First-principles data

## a-InGaZnO4 obtained at a quenching rate of 3 K ps⁻¹, O vacancy (charge +1; the missing O was bonded to 1 In, 1 Ga and 2 Zn; nearest metals Zn at 1.9 Å, Ga at 2.0 Å, In at 2.5 Å, Zn at 2.9 Å and Ga at 3.7 Å)
HSE06 on r2SCAN geometries results
remark: not checked against measurements; a learned potential made the glass; this form is never the stable one in HSE06
standard deviation of the complete electron paramagnetic resonance line shape from hyperfine coupling to indium, gallium and hydrogen nuclei: 127.6 mT
second-moment width √M2 of the full In, Ga and H ESR hyperfine envelope omitting the nucleus with the largest share of M2: 14.8 mT
normalized participation ratio of the spin density (~170-atom cell): 0.027

## non-crystalline In–Ga–Zn oxide with [In]:[Ga]:[Zn] = 1:3:6, O vacancy (charge +1; the missing O was bonded to 1 Ga and 3 Zn; nearest metals Zn at 1.8 Å, Zn at 2.1 Å, Zn at 2.3 Å, Ga at 2.7 Å and Zn at 2.9 Å)
HSE06 on r2SCAN geometries results
remark: not checked against measurements; a learned potential made the glass; this form is never the stable one in HSE06
standard deviation of the complete electron paramagnetic resonance line shape from hyperfine coupling to indium, gallium and hydrogen nuclei: 3.7 mT
second-moment width √M2 of the full In, Ga and H ESR hyperfine envelope omitting the nucleus with the largest share of M2: 1.4 mT
normalized participation ratio of the spin density (~150-atom cell): 0.041

## non-crystalline In–Ga–Zn oxide with [In]:[Ga]:[Zn] = 2:1:1, O vacancy (charge +1; the missing O was bonded to 3 In and 1 Zn; nearest metals In at 2.0 Å, Zn at 2.1 Å, In at 2.3 Å, In at 2.3 Å and In at 3.7 Å)
LAK on r2SCAN geometries results
remark: not checked against measurements; a learned potential made the glass; it may ionize in a larger cell; this form is never the stable one in HSE06
standard deviation of the complete electron paramagnetic resonance line shape from hyperfine coupling to indium, gallium and hydrogen nuclei: 147.7 mT
second-moment width √M2 of the full In, Ga and H ESR hyperfine envelope omitting the nucleus with the largest share of M2: 72.6 mT
normalized participation ratio of the spin density (~170-atom cell): 0.113

## non-crystalline In–Ga–Zn oxide with [In]:[Ga]:[Zn] = 5:1:6, O vacancy (charge +1; the missing O was bonded to 1 In, 1 Ga and 2 Zn; nearest metals Ga at 1.9 Å, In at 2.0 Å, Zn at 2.0 Å, Zn at 2.8 Å and Zn at 2.9 Å)
LAK on r2SCAN geometries results
remark: not checked against measurements; a learned potential made the glass; it may ionize in a larger cell; this form is never the stable one in HSE06
standard deviation of the complete electron paramagnetic resonance line shape from hyperfine coupling to indium, gallium and hydrogen nuclei: 238.6 mT
second-moment width √M2 of the full In, Ga and H ESR hyperfine envelope omitting the nucleus with the largest share of M2: 16.8 mT
normalized participation ratio of the spin density (~160-atom cell): 0.063

## Ga2O3 in the amorphous phase, O vacancy (charge +1; the missing O was bonded to 3 Ga; nearest metals Ga at 1.7 Å, Ga at 2.1 Å, Ga at 2.4 Å, Ga at 2.6 Å and Ga at 3.3 Å)
LAK on r2SCAN geometries results
remark: not checked against measurements; a learned potential made the glass; this form is never the stable one in HSE06
standard deviation of the complete electron paramagnetic resonance line shape from hyperfine coupling to indium, gallium and hydrogen nuclei: 120.1 mT
second-moment width √M2 of the full In, Ga and H ESR hyperfine envelope omitting the nucleus with the largest share of M2: 5.0 mT
normalized participation ratio of the spin density (~180-atom cell): 0.027

## amorphous Ga-Zn oxide (Ga:Zn = 5:1), interstitial H (charge 0; with a neutral H atom or a hole on O)
r2SCAN results
remark: not checked against measurements; a learned potential made the glass; such forms are almost never the stable ones
square root of the second central moment of the full In, Ga and H EPR hyperfine pattern (mean over 5 sites): 20.8 mT
minimum standard deviation of the full EPR spectrum due to In, Ga and H hyperfine coupling among 5 sites: 19.6 mT
maximum standard deviation of the full EPR spectrum due to In, Ga and H hyperfine coupling among 5 sites: 21.4 mT
1σ dispersion across 5 sites of the root-mean-square width of the complete electron paramagnetic resonance spectrum from In, Ga and H hyperfine couplings: 0.7 mT

## amorphous Ga-Zn mixed oxide with a molar Ga-to-Zn ratio of 1:5, O vacancy (charge +1)
HSE06 on r2SCAN geometries results
remark: not checked against measurements; a learned potential made the glass; such forms are almost never the stable ones; some sites may ionize in a larger cell; some sites aren't minima in HSE06
square root of the second central moment of the full In, Ga and H EPR hyperfine pattern (mean over 30 sites): 30.7 mT
minimum standard deviation of the full EPR spectrum due to In, Ga and H hyperfine coupling among 30 sites: 0.2 mT
maximum standard deviation of the full EPR spectrum due to In, Ga and H hyperfine coupling among 30 sites: 84.4 mT
1σ dispersion across 30 sites of the root-mean-square width of the complete electron paramagnetic resonance spectrum from In, Ga and H hyperfine couplings: 30.9 mT

## non-crystalline In–Ga–Zn oxide with [In]:[Ga]:[Zn] = 4:2:3, interstitial H (charge 0; as H on metal; nearest metals In at 2.0 Å, In at 2.2 Å, Ga at 2.3 Å, In at 2.5 Å and In at 3.3 Å)
LAK on r2SCAN geometries results
remark: not checked against measurements; a learned potential made the glass; this form is never the stable one in HSE06
standard deviation of the complete electron paramagnetic resonance line shape from hyperfine coupling to indium, gallium and hydrogen nuclei: 25.5 mT
second-moment width √M2 of the full In, Ga and H ESR hyperfine envelope omitting the nucleus with the largest share of M2: 19.0 mT
normalized participation ratio of the spin density (~170-atom cell): 0.034

## amorphous Ga-Zn mixed oxide with a molar Ga-to-Zn ratio of 1:2, interstitial H (charge 0; as a hydroxyl; nearest metals Ga at 2.4 Å, Zn at 2.5 Å, Ga at 2.6 Å, Zn at 2.7 Å and Zn at 2.8 Å)
LAK on r2SCAN geometries results
remark: not checked against measurements; a learned potential made the glass; this form is never the stable one in HSE06
standard deviation of the complete electron paramagnetic resonance line shape from hyperfine coupling to indium, gallium and hydrogen nuclei: 71.9 mT
second-moment width √M2 of the full In, Ga and H ESR hyperfine envelope omitting the nucleus with the largest share of M2: 1.1 mT
normalized participation ratio of the spin density (~160-atom cell): 0.047

## amorphous Ga-Zn oxide (Ga:Zn = 1:1), O vacancy (charge +1; the missing O was bonded to 1 Ga and 2 Zn; nearest metals Ga at 1.7 Å, Zn at 2.0 Å, Zn at 2.1 Å, Zn at 2.9 Å and Zn at 3.8 Å)
HSE06 on r2SCAN geometries results
remark: not checked against measurements; a learned potential made the glass; this form is never the stable one in HSE06
standard deviation of the complete electron paramagnetic resonance line shape from hyperfine coupling to indium, gallium and hydrogen nuclei: 92.9 mT
second-moment width √M2 of the full In, Ga and H ESR hyperfine envelope omitting the nucleus with the largest share of M2: 2.0 mT
normalized participation ratio of the spin density (~160-atom cell): 0.030

## amorphous In-Zn mixed oxide with a molar In-to-Zn ratio of 1:2, interstitial H (charge 0; as H on metal; nearest metals Zn at 1.7 Å, In at 2.1 Å, In at 2.5 Å, Zn at 2.9 Å and Zn at 3.0 Å)
LAK on r2SCAN geometries results
remark: not checked against measurements; a learned potential made the glass; the structure isn't a minimum in HSE06; this form is never the stable one in HSE06
standard deviation of the complete electron paramagnetic resonance line shape from hyperfine coupling to indium, gallium and hydrogen nuclei: 19.1 mT
second-moment width √M2 of the full In, Ga and H ESR hyperfine envelope omitting the nucleus with the largest share of M2: 14.1 mT
normalized participation ratio of the spin density (~160-atom cell): 0.058

## non-crystalline In–Ga–Zn oxide with [In]:[Ga]:[Zn] = 3:1:2, interstitial H (charge 0; as H on metal; nearest metals Zn at 1.9 Å, In at 2.1 Å, In at 2.4 Å, Zn at 2.8 Å and In at 3.3 Å)
r2SCAN results
remark: not checked against measurements; a learned potential made the glass; the structure isn't a minimum in HSE06; this form is never the stable one in HSE06
standard deviation of the complete electron paramagnetic resonance line shape from hyperfine coupling to indium, gallium and hydrogen nuclei: 30.3 mT
second-moment width √M2 of the full In, Ga and H ESR hyperfine envelope omitting the nucleus with the largest share of M2: 17.6 mT
normalized participation ratio of the spin density (~170-atom cell): 0.047

## non-crystalline In–Ga–Zn oxide with [In]:[Ga]:[Zn] = 1:3:2, interstitial H (charge 0; as H on metal; nearest metals Zn at 1.6 Å, Ga at 2.5 Å, Zn at 2.8 Å, Ga at 3.0 Å and In at 3.2 Å)
LAK on r2SCAN geometries results
remark: not checked against measurements; a learned potential made the glass; the structure isn't a minimum in HSE06; this form is never the stable one in HSE06
standard deviation of the complete electron paramagnetic resonance line shape from hyperfine coupling to indium, gallium and hydrogen nuclei: 14.6 mT
second-moment width √M2 of the full In, Ga and H ESR hyperfine envelope omitting the nucleus with the largest share of M2: 3.8 mT
normalized participation ratio of the spin density (~170-atom cell): 0.041

## non-crystalline In–Ga–Zn oxide with [In]:[Ga]:[Zn] = 3:1:1, O vacancy holding one H (charge 0; with one electron trapped on metals)
HSE06 on r2SCAN geometries results
remark: not checked against measurements; a learned potential made the glass; such forms are almost never the stable ones; most sites may ionize in a larger cell
square root of the second central moment of the full In, Ga and H EPR hyperfine pattern (mean over 5 sites): 350.7 mT
minimum standard deviation of the full EPR spectrum due to In, Ga and H hyperfine coupling among 5 sites: 148.6 mT
maximum standard deviation of the full EPR spectrum due to In, Ga and H hyperfine coupling among 5 sites: 506.8 mT
1σ dispersion across 5 sites of the root-mean-square width of the complete electron paramagnetic resonance spectrum from In, Ga and H hyperfine couplings: 144.5 mT

## non-crystalline In–Ga–Zn oxide with [In]:[Ga]:[Zn] = 1:1:4, O vacancy (charge +1; the missing O was bonded to 1 In and 3 Zn; nearest metals Zn at 1.7 Å, Zn at 1.9 Å, In at 2.1 Å, Zn at 2.5 Å and Ga at 3.6 Å)
LAK on r2SCAN geometries results
remark: not checked against measurements; a learned potential made the glass; it may ionize in a larger cell; this form is never the stable one in HSE06
standard deviation of the complete electron paramagnetic resonance line shape from hyperfine coupling to indium, gallium and hydrogen nuclei: 33.3 mT
second-moment width √M2 of the full In, Ga and H ESR hyperfine envelope omitting the nucleus with the largest share of M2: 3.5 mT
normalized participation ratio of the spin density (~160-atom cell): 0.084

## amorphous In-Zn mixed oxide with a molar In-to-Zn ratio of 2:1, interstitial H (charge 0; as H on metal; nearest metals Zn at 1.7 Å, In at 2.1 Å, Zn at 3.0 Å, Zn at 3.3 Å and In at 3.4 Å)
LAK on r2SCAN geometries results
remark: not checked against measurements; a learned potential made the glass; the structure isn't a minimum in HSE06; this form is never the stable one in HSE06
standard deviation of the complete electron paramagnetic resonance line shape from hyperfine coupling to indium, gallium and hydrogen nuclei: 25.9 mT
second-moment width √M2 of the full In, Ga and H ESR hyperfine envelope omitting the nucleus with the largest share of M2: 14.6 mT
normalized participation ratio of the spin density (~170-atom cell): 0.044

## amorphous In-Zn mixed oxide with a molar In-to-Zn ratio of 1:3, O vacancy (charge +1; the missing O was bonded to 2 In and 2 Zn; nearest metals In at 1.8 Å, In at 2.3 Å, Zn at 2.5 Å, Zn at 2.9 Å and Zn at 2.9 Å)
r2SCAN results
remark: not checked against measurements; a learned potential made the glass; it may ionize in a larger cell; this form is never the stable one in HSE06
standard deviation of the complete electron paramagnetic resonance line shape from hyperfine coupling to indium, gallium and hydrogen nuclei: 262.6 mT
second-moment width √M2 of the full In, Ga and H ESR hyperfine envelope omitting the nucleus with the largest share of M2: 50.5 mT
normalized participation ratio of the spin density (~150-atom cell): 0.059

## non-crystalline In–Ga–Zn oxide with [In]:[Ga]:[Zn] = 1:1:2, interstitial H (charge 0; as H on metal; nearest metals Zn at 1.7 Å, Zn at 2.3 Å, In at 2.7 Å, Ga at 2.7 Å and Zn at 3.0 Å)
r2SCAN results
remark: not checked against measurements; a learned potential made the glass; this form is never the stable one in HSE06
standard deviation of the complete electron paramagnetic resonance line shape from hyperfine coupling to indium, gallium and hydrogen nuclei: 20.2 mT
second-moment width √M2 of the full In, Ga and H ESR hyperfine envelope omitting the nucleus with the largest share of M2: 9.4 mT
normalized participation ratio of the spin density (~160-atom cell): 0.032

## amorphous Ga-Zn mixed oxide with a molar Ga-to-Zn ratio of 2:1, O vacancy (charge +1; the missing O was bonded to 3 Ga; nearest metals Ga at 1.7 Å, Ga at 2.4 Å, Zn at 3.3 Å, Zn at 3.4 Å and Ga at 3.5 Å)
LAK on r2SCAN geometries results
remark: not checked against measurements; a learned potential made the glass; this form is never the stable one in HSE06
standard deviation of the complete electron paramagnetic resonance line shape from hyperfine coupling to indium, gallium and hydrogen nuclei: 132.1 mT
second-moment width √M2 of the full In, Ga and H ESR hyperfine envelope omitting the nucleus with the largest share of M2: 3.6 mT
normalized participation ratio of the spin density (~170-atom cell): 0.026

## non-crystalline In–Ga–Zn oxide with [In]:[Ga]:[Zn] = 2:1:3, O vacancy holding one H (charge 0; as H on metal; the missing O was bonded to 2 In, 1 Ga and 1 Zn; nearest metals In at 1.7 Å, In at 1.8 Å, Ga at 2.5 Å, Zn at 2.6 Å and Zn at 3.2 Å)
HSE06 on r2SCAN geometries results
remark: not checked against measurements; a learned potential made the glass; this form is never the stable one in HSE06
standard deviation of the complete electron paramagnetic resonance line shape from hyperfine coupling to indium, gallium and hydrogen nuclei: 282.4 mT
second-moment width √M2 of the full In, Ga and H ESR hyperfine envelope omitting the nucleus with the largest share of M2: 157.7 mT
normalized participation ratio of the spin density (~160-atom cell): 0.051

## amorphous In-Zn oxide (In:Zn = 5:1), O vacancy holding one H (charge 0; as H on metal; the missing O was bonded to 3 In and 1 Zn; nearest metals Zn at 2.1 Å, In at 2.1 Å, In at 2.2 Å, In at 2.4 Å and In at 3.4 Å)
r2SCAN results
remark: not checked against measurements; a learned potential made the glass; it may ionize in a larger cell; this form is never the stable one in HSE06
standard deviation of the complete electron paramagnetic resonance line shape from hyperfine coupling to indium, gallium and hydrogen nuclei: 427.3 mT
second-moment width √M2 of the full In, Ga and H ESR hyperfine envelope omitting the nucleus with the largest share of M2: 13.7 mT
normalized participation ratio of the spin density (~170-atom cell): 0.038

## amorphous In-Ga mixed oxide with a molar In-to-Ga ratio of 3:1, O vacancy (charge +1; the missing O was bonded to 2 In and 1 Ga; nearest metals Ga at 1.8 Å, In at 2.5 Å, In at 2.6 Å, Ga at 2.9 Å and In at 3.6 Å)
LAK on r2SCAN geometries results
remark: not checked against measurements; a learned potential made the glass; it may ionize in a larger cell; this form is never the stable one in HSE06
standard deviation of the complete electron paramagnetic resonance line shape from hyperfine coupling to indium, gallium and hydrogen nuclei: 94.1 mT
second-moment width √M2 of the full In, Ga and H ESR hyperfine envelope omitting the nucleus with the largest share of M2: 12.9 mT
normalized participation ratio of the spin density (~180-atom cell): 0.032

## non-crystalline In–Ga–Zn oxide with [In]:[Ga]:[Zn] = 1:2:1, O vacancy (charge +1; the missing O was bonded to 2 Ga and 1 Zn; nearest metals Zn at 1.8 Å, Ga at 1.9 Å, Ga at 2.3 Å, Ga at 2.9 Å and Ga at 3.6 Å)
r2SCAN results
remark: not checked against measurements; a learned potential made the glass; this form is never the stable one in HSE06
standard deviation of the complete electron paramagnetic resonance line shape from hyperfine coupling to indium, gallium and hydrogen nuclei: 78.8 mT
second-moment width √M2 of the full In, Ga and H ESR hyperfine envelope omitting the nucleus with the largest share of M2: 16.5 mT
normalized participation ratio of the spin density (~170-atom cell): 0.036

## amorphous In-Ga-Zn oxide (In:Ga:Zn = 2:3:1), O vacancy (charge +1; the missing O was bonded to 1 In, 2 Ga and 1 Zn; nearest metals Ga at 1.8 Å, Ga at 2.3 Å, In at 2.3 Å, Zn at 2.8 Å and Ga at 3.4 Å)
HSE06 on r2SCAN geometries results
remark: not checked against measurements; a learned potential made the glass; this form is never the stable one in HSE06
standard deviation of the complete electron paramagnetic resonance line shape from hyperfine coupling to indium, gallium and hydrogen nuclei: 97.8 mT
second-moment width √M2 of the full In, Ga and H ESR hyperfine envelope omitting the nucleus with the largest share of M2: 64.5 mT
normalized participation ratio of the spin density (~170-atom cell): 0.037

## amorphous In-Ga mixed oxide with a molar In-to-Ga ratio of 1:1, O vacancy (charge +1; the missing O was bonded to 1 In and 2 Ga; nearest metals Ga at 1.8 Å, Ga at 1.9 Å, In at 2.3 Å, In at 3.5 Å and Ga at 3.6 Å)
r2SCAN results
remark: not checked against measurements; a learned potential made the glass; this form is never the stable one in HSE06
standard deviation of the complete electron paramagnetic resonance line shape from hyperfine coupling to indium, gallium and hydrogen nuclei: 48.5 mT
second-moment width √M2 of the full In, Ga and H ESR hyperfine envelope omitting the nucleus with the largest share of M2: 22.3 mT
normalized participation ratio of the spin density (~180-atom cell): 0.050

## amorphous In-Zn mixed oxide with a molar In-to-Zn ratio of 1:1, interstitial H (charge 0; as H on metal; nearest metals Zn at 1.7 Å, Zn at 1.8 Å, In at 2.4 Å, Zn at 3.2 Å and In at 3.3 Å)
LAK on r2SCAN geometries results
remark: not checked against measurements; a learned potential made the glass; the structure isn't a minimum in HSE06; this form is never the stable one in HSE06
standard deviation of the complete electron paramagnetic resonance line shape from hyperfine coupling to indium, gallium and hydrogen nuclei: 13.2 mT
second-moment width √M2 of the full In, Ga and H ESR hyperfine envelope omitting the nucleus with the largest share of M2: 10.6 mT
normalized participation ratio of the spin density (~160-atom cell): 0.064

## In2O3 in the amorphous phase, O vacancy holding one H (charge 0; as H on metal; the missing O was bonded to 3 In; nearest metals In at 1.6 Å, In at 2.1 Å, In at 2.4 Å, In at 3.1 Å and In at 3.8 Å)
LAK on r2SCAN geometries results
remark: not checked against measurements; a learned potential made the glass; this form is never the stable one in HSE06
standard deviation of the complete electron paramagnetic resonance line shape from hyperfine coupling to indium, gallium and hydrogen nuclei: 206.0 mT
second-moment width √M2 of the full In, Ga and H ESR hyperfine envelope omitting the nucleus with the largest share of M2: 128.3 mT
normalized participation ratio of the spin density (~180-atom cell): 0.059